Computed values

| Formula | Symmetry | Theory | G [GPa] | Elastic modulus (E) [GPa] |
|---|---|---|---|---|
| LiYTe2 | P-3m1, trigonal | r2SCAN | 22 | 54 |